First-principles data

Within r²SCAN+D3(BJ), C10H10Cl2CdN6O2 (P-1) (+1.2% biaxial strain in the (001) plane) (remark: doubtful) is found to have a hole effective mass (harmonic mean over directions) of 2.690 m_e.

Within GFN1-xTB (tight binding), monoclinic W4S6TeSe (Pm, No. 6) (remark: doubtful: it relaxed to a cell whose proportions differ from the given one's by over 8%) is found to have a calculated min. direct gap of 1.553 eV.

Within HSE06+D3(BJ), triclinic C4H5N3O2 (P1, No. 1) (pressurized to 6 GPa) is found to have a calculated min. direct gap of 3.104 eV.

Within DFT-HSE06, monoclinic LaYFe2CSi2 (Cm, No. 8) (+2.4% strain applied along the [010] axis) is found to have a calculated band gap of 0.00 eV.

Within DFT-r2SCAN, trigonal CdMg5SSe5 (P3m1, No. 156) is found to have a bulk modulus B_0 of 52 GPa.

Within DFT-HSE06, Sc2CrCo3 (R-3m) is found to have a calculated band gap of 0.00 eV.

tetragonal MoRhCo6 (P4/mmm, No. 123) was studied in DFT-PBEsol, where its ΔH_f equals 0.04 eV/atom.

Within DFT-r2SCAN, hexagonal TaRu2 (P6_422, No. 181) is found to have a near-Fermi-level density of states (DOS, window half-width ≈ 0.2 eV) of 1.161 states/eV per atom.

Within PET-OMat-S (machine-learned potential), Co6HfTaTiSi6 (Fmm2) (at 15 GPa) is found to have a volume per atom of 12.1 Å³/atom.

orthorhombic MgSc3O (Cmcm, No. 63) was studied in DFT-PBEsol, where its calculated band gap equals 0.00 eV.

monoclinic SrCaNi4F12 (C2/m, No. 12) ((001)-plane biaxial strain: +2%) was studied in B1WC, where its calculated band gap equals 4.97 eV.

Within DFT-HSE06, rhombohedral RbIn2TiCl6 (R3, No. 146) is found to have a calculated band gap of 0.00 eV.

Within PBE0, tetragonal Sr3HfTiO7 (I4mm, No. 107) (+2.25% biaxial (110) strain at constant perpendicular cell length) is found to have a calculated band gap of 3.93 eV.

tetragonal BaAgZn6 (P4/mmm, No. 123) was studied in DFT-r2SCAN, where its near-Fermi-level density of states (DOS, window half-width ≈ 0.2 eV) equals 0.471 states/eV per atom.

Within r²SCAN+rVV10, hexagonal TiCo6Ge6 (P6/mmm, No. 191) (remark: doubtful: it includes the strain energy of another functional's geometry) is found to have a ΔH_f of -0.18 eV/atom.

WIrO4 (Cmmm) (-0.5% biaxial strain in the (100) plane) was studied in DFT-PBEsol, where its volume per atom equals 10.9 Å³/atom.

Nb2SnTe6 (C2/m) was studied in r²SCAN+D3(BJ), where its mean bond length between the Sn site and its 6 nearest neighbours equals 2.930 Å.

rhombohedral SnSb2Te4 (R-3m, No. 166) (-0.75% strain applied along the [1-100] axis) was studied in OFR2, where its calculated min. direct gap equals 0.330 eV.

Within DFT-PBEsol, FeCdSn5 (Ama2) is found to have a ΔH_f of 0.05 eV/atom.

tetragonal MnNiSn4 (P4/mmm, No. 123) was studied in BEEF-vdW (remark: not the ground state), where its ΔH_f equals 0.02 eV/atom.

tetragonal TiW2Cu (P4mm, No. 99) was studied in DFT-r2SCAN, where its theoretical density equals 13.26 g/cm³, its average distance from each atom to its closest neighbor equals 2.662 Å, its lattice parameter along the a axis equals 3.195 Å, its cell length c equals 5.877 Å and its mean bond length between the W site and its 14 nearest neighbours equals 2.876 Å.

Within EAM (force field), monoclinic Ag4Au4Al (Cm, No. 8) (+2% biaxial (001) strain at constant perpendicular cell length) is found to have a strain energy of 10.26 meV atom⁻¹ and a direction-averaged in-plane stress σ_ip (positive for tension) of 4.546 GPa.

Within DFT-r2SCAN, orthorhombic BeTl2TiTe4 (Fmm2, No. 42) (remark: doubtful) is found to have an electron band mass of 0.71 m_e.

Within DFT-PBEsol, tetragonal Ru4FeAl3 (P4/mmm, No. 123) (-0.75% strain applied along the [001] axis) is found to have a mean transverse strain ε_trans of 0.243 %.